At the PBE0 level, B_Be-V_O in wurtzite BeO (space group P6_3mc) (remark: B_Be–v_O(-3) can rearrange into a lower defect; B_Be–v_O can rearrange into a lower defect) shows a complex binding energy (positive means attraction) for B_Be^{-3} + V_O^{0} -> (B_Be-V_O)^{-3} of 2.28 eV.
According to DFT (r2SCAN), NbCoRuZn(100) surface (space group F-43m) (terminated by a half layer of CoRu over NbZn) has an E_surf of 2.74 J/m².
According to hybrid DFT (HSE06), paraelectric Sn2P2S6(001) surface (terminated by S over Sn, from the bulk band edges) has an EA of 3.77 eV.
At the hybrid DFT (HSE06) level, Ga_Hf-Sc_Hf in HfZrO4 (space group Pc) (ordered alloy) (remark: the host may rearrange around Ga_Hf–Sc_Hf(+1); a lower state of Ga_Hf–Sc_Hf(+1) may be missing) shows a total spin moment for q = +1 of 1 Bohr magnetons.
At the r²SCAN+rVV10 with HSE06 band edges level, the F_Te defect in AgCuGa2Te2Se2 (space group C2) shows a (+1/-1) thermodynamic transition level above the valence band edge of 0.48 eV and a (+1/-1) thermodynamic transition level below the conduction band edge of 0.71 eV.
At the DFT (r2SCAN) level, Pd5CdP(101) surface (space group P4/mmm) (terminated by Pd over Pd and CdP) shows a work function Φ of 4.50 eV.
According to DD-RSH-CAM, the C_N defect in Ca3HfZr2N6 (space group C2/m) (lattice site 4i, frac. coords [0.17, 0, 0.06]) has a (+3/+1) thermodynamic transition level above the valence band edge of 0.36 eV, a (+3/+1) thermodynamic transition level below the conduction band edge of 1.18 eV, a (+1/0) thermodynamic transition level above the valence band edge of 0.47 eV, a (+1/0) thermodynamic transition level below the conduction band edge of 1.06 eV, a (0/-1) thermodynamic transition level above the valence band edge of 0.68 eV and a (0/-1) thermodynamic transition level below the conduction band edge of 0.86 eV.
According to DFT (r2SCAN), Zr2Sn(210) surface (space group Pnma) (terminated by Sn over 2 Zr) has a mean in-plane tensile surface stress of 2.2 N/m.
According to r²SCAN with HSE06 band edges, Zn vacancy in wurtzite ZnSe (space group P63mc) (remark: further charges may be stable) has a (+2/0) thermodynamic transition level above the valence band edge of 0.22 eV, a (+2/0) thermodynamic transition level below the conduction band edge of 2.24 eV, a (-1/-2) thermodynamic transition level above the valence band edge of 0.89 eV and a (-1/-2) thermodynamic transition level below the conduction band edge of 1.57 eV.
At the r²SCAN+rVV10 level, CoPdSe4 (space group P2/m) shows a calculated monolayer band gap of 0.00 eV.
At the r²SCAN with HSE06 band edges level, the F_O defect in zircon ScVO4 (remark: further charges may be stable) shows a 0–0 transition energy for hole capture starting from charge state 0 of 3.02 eV, a Franck-Condon shift dFC for capture of a hole by a center of charge 0 of 1.06 eV, an average vibrational quantum for hole capture by a center of charge 0 of 77 meV, a lower-bound estimate of the Huang–Rhys parameter S for hole trapping in charge state 0 of 13.7, a classical barrier for nonradiative hole capture in charge state 0 of 0.91 eV and a peak emission energy Eem for hole capture at charge 0 (if radiative) of 1.96 eV.
According to hybrid DFT (HSE06), the V_Te defect in AgInTeS (space group Cc) has a (+2/0) thermodynamic transition level above the valence band edge of 0.32 eV and a (+2/0) thermodynamic transition level below the conduction band edge of 0.83 eV.